Computed values

| Formula | Space group | System | Functional | Remark | Result |
|---|---|---|---|---|---|
| SrPbWO$_6$ | P312, trigonal | - | PBEsol | - | lowest optical phonon at the zone centre (negative if imaginary) 16.50 cm⁻¹; mean electronic relative permittivity 5.207; long-wavelength refractive index (mean over directions) 2.282 |
| ordered HfPtZn$_{0.5}$Hg$_{0.5}$ | C2/m, monoclinic | - | HSE06 | without LO-TO splitting | highest zone-center phonon 204 cm-1 |
| ordered In$_{0.75}$Ga$_{0.25}$Se$_{0.5}$S$_{0.5}$ | R3m, rhombohedral | (0001) biaxial strain, ε = -1% | rVV10 | - | calculated smallest direct gap 0.403 eV |
| ordered LiBa$_{0.5}$Sr$_{0.5}$As | P-3m1, trigonal | - | SevenNet-l3i5 (machine-learned potential) | - | elastic constant C44 24.10 GPa; Poisson's ratio (Hill average) 0.243; longitudinal speed of sound in a polycrystal 4.004 km/s; transverse speed of sound in a polycrystal 2.333 km/s; elastic Debye temperature 260.6 K |
| Fe3CoB2 | Fmm2 | - | SevenNet-l3i5 (machine-learned potential) | - | volume 9 Å³/atom |
| GaAlNAs | R3m, rhombohedral | [0001], [11-20] shear strain component = +3.6% | PBEsol | - | resistivity at 300 K 49 μΩ cm |
| BeMn3O6 | R3 | - | PET-OMat-S (machine-learned potential) | - | bulk modulus 124 GPa |
| Mg$_4$BeCdTe$_6$ | Cm, monoclinic | - | r2SCAN | - | density 4.266 g/cm³; mean distance to the nearest neighbour 2.658 Å; lattice constant a 7.762 Å; lattice constant b 13.46 Å; lattice constant c 7.336 Å; β of the conventional cell 90.06 ° |